Simulation summary

Q: What does r²SCAN+rVV10 give for a film of cubic ZnS (110) on zircon-type HfSiO4 (101)?
A: The work of separation is 0.98 J/m², the shortest distance across is 2.02 Å and the interface dipole is 1.73 eV.

Task: estimate the r²SCAN+rVV10 result for a film of hexagonal AcBr3 (11-20) on cubic AlP (110).
Answer: work of separation 0.31 J/m², shortest distance across 2.45 Å and interface dipole -0.74 eV

Q: What does r²SCAN+rVV10 give for the VN (001)–Ag (111) interface?
A: The work of separation is 1.39 J/m², the work of adhesion (at most twice the metal's surface energy) is 1.39 J/m², the contact angle is 83 degrees and the spacing is 2.50 Å.

Task: estimate the r²SCAN+rVV10 result for Fm-3m LaS(100) on Ia-3 Tm2O3(110) (remark: this method failed a lab check: work of separation).
Answer: work of separation 0.96 J/m²

Q: What does r²SCAN+rVV10 give for a film of L12-ordered CuAu3 (110) on rhombohedral BaTiO3 (11-20) (remark: this method failed a lab check: work of separation)?
A: The work of separation is 1.37 J/m².

Q: What does r²SCAN+rVV10 give for P42/mnm IrO2(110) on Pm-3m YPt3(100)?
A: The work of separation is 3.63 J/m², the shortest distance across is 2.20 Å and the contact potential is 2.12 eV.

Task: estimate the r²SCAN+rVV10 result for P-1 In4Sn3O12(001) on P212121 BeO2H2(101).
Answer: work of separation 1.02 J/m², shortest distance across 1.60 Å and interface dipole 0.37 eV

Q: What does r²SCAN+rVV10 give for a film of tetragonal ZnP2 (001) on hexagonal BN (0001)?
A: The work of separation is 0.28 J/m², the shortest distance across is 3.24 Å and the interface dipole is 0.34 eV.

Task: estimate the r²SCAN+rVV10 result for the PtSi (111)–Pb (111) interface.
Answer: work of separation 1.48 J/m², work of adhesion (at most twice the metal's surface energy) 0.93 J/m², contact angle 0 degrees and spacing 1.94 Å

Q: What does r²SCAN+rVV10 give for P213 PdGa(110) on Pm-3m Ti3AlN(110)?
A: The work of separation is 4.28 J/m², the shortest distance across is 2.52 Å and the contact potential is 1.33 eV.

Task: estimate the r²SCAN+rVV10 result for a film of β-DyH2 (110) on rhombohedral GeTe (11-20) (remark: this method failed a lab check: work of separation).
Answer: work of separation 1.43 J/m²

Task: estimate the r²SCAN+rVV10 result for the MgF2 (100)–Ir (111) interface (remark: this method failed a lab check: a work of adhesion's change between two substrates).
Answer: work of separation 0.35 J/m², work of adhesion (at most twice the metal's surface energy) 0.35 J/m² and contact angle 152 degrees

Q: What does r²SCAN+rVV10 give for the VC (001)–Bi (0001) interface?
A: The work of separation is 0.63 J/m², the work of adhesion (at most twice the metal's surface energy) is 0.62 J/m², the contact angle is 0 degrees and the spacing is 2.78 Å.

Q: What does r²SCAN+rVV10 give for a film of cubic ZrB12 (100) on C49 HfGe2 (010)?
A: The work of separation is 3.25 J/m², the shortest distance across is 2.30 Å and the contact potential is 1.12 eV.

Q: What does r²SCAN+rVV10 give for Pm-3m NiAl(110) on P4/nmm BiOF(001) (remark: this method failed a lab check: work of separation)?
A: The work of separation is 0.71 J/m².

Task: estimate the r²SCAN+rVV10 result for a film of cubic SrF2 (110) on tetragonal BaTiO3 (110).
Answer: work of separation 0.91 J/m², shortest distance across 2.40 Å and interface dipole -1.43 eV

Task: estimate the r²SCAN+rVV10 result for the TaN-ended ε-TaN-structured TaN (0001)–Ir (111) interface (remark: this method failed its lab check).
Answer: work of separation 2.62 J/m², work of adhesion (at most twice the metal's surface energy) 2.62 J/m² and contact angle 96 degrees

Q: What does r²SCAN+rVV10 give for a film of hexagonal Hf (0001) on tetragonal Ba4Sb2O (001) (remark: this method failed a lab check: work of separation)?
A: The work of separation is 1.34 J/m².

Task: estimate the r²SCAN+rVV10 result for Fm-3m TiN(100) on P42/m PdS(001) (remark: this method failed a lab check: work of separation).
Answer: work of separation 1.45 J/m²

Task: estimate the r²SCAN+rVV10 result for a film of hexagonal BeO (10-10) on tetragonal HgI2 (001).
Answer: work of separation 0.34 J/m², shortest distance across 2.98 Å and interface dipole 0.53 eV

Task: estimate the r²SCAN+rVV10 result for a film of anti-ThCr2Si2-type Gd2BiO2 (001) on β-ZrMo2O8 (001) (remark: this method failed a lab check: work of separation).
Answer: work of separation 2.90 J/m²

Q: What does r²SCAN+rVV10 give for a film of t-ZrO2 (100) on M'-type GdTaO4 (001)?
A: The work of separation is 1.84 J/m², the shortest distance across is 1.94 Å and the interface dipole is -1.23 eV.

Q: What does r²SCAN+rVV10 give for the LaAlO3 (10−10)–Ir (001) interface (remark: this method failed a lab check: a work of adhesion's change between two substrates)?
A: The work of separation is 1.36 J/m², the work of adhesion (at most twice the metal's surface energy) is 1.36 J/m² and the contact angle is 128 degrees.

Task: estimate the r²SCAN+rVV10 result for a film of tetragonal Ta2Si (101) on orthorhombic Bi2O2S (110) (remark: this method failed a lab check: work of separation).
Answer: work of separation 2.14 J/m²

Q: What does r²SCAN+rVV10 give for Pnma Nb2C(011) on I-4 Hg2GeSe4(001) (remark: this method failed a lab check: work of separation)?
A: The work of separation is 2.29 J/m².

Q: What does r²SCAN+rVV10 give for the CdF2 (111)–Mo (110) interface (remark: this method failed a lab check: a work of adhesion's change between two substrates)?
A: The work of separation is 1.38 J/m², the work of adhesion (at most twice the metal's surface energy) is 1.38 J/m² and the contact angle is 126 degrees.

Q: What does r²SCAN+rVV10 give for a film of cubic MgS (100) on tetragonal ZnGa2Te4 (100)?
A: The work of separation is 0.16 J/m², the shortest distance across is 3.33 Å and the interface dipole is -0.07 eV.

Task: estimate the r²SCAN+rVV10 result for a film of cubic CdS (110) on cubic BAs (110).
Answer: work of separation 0.85 J/m², shortest distance across 1.92 Å and interface dipole -0.50 eV

Task: estimate the r²SCAN+rVV10 result for a film of cubic TiRu (100) on zircon-type HfSiO4 (110) (remark: this method failed a lab check: work of separation).
Answer: work of separation 2.15 J/m²

Task: estimate the r²SCAN+rVV10 result for a film of InSe (0001) [P63/mmc] on palmierite-type Sr3V2O8 (0001).
Answer: work of separation 0.26 J/m², shortest distance across 3.19 Å and interface dipole 0.45 eV

Task: estimate the r²SCAN+rVV10 result for a film of tetragonal HgCdTe2 (112) [zincblende (110)] on orthorhombic GeS (001).
Answer: work of separation 0.21 J/m², shortest distance across 2.78 Å and interface dipole -0.08 eV

Q: What does r²SCAN+rVV10 give for Ag(111) on NiSi2(111) (fluorite structure)?
A: The work of separation is 2.03 J/m², the work of adhesion (at most twice the metal's surface energy) is 2.03 J/m², the contact angle is 50 degrees and the spacing is 2.12 Å.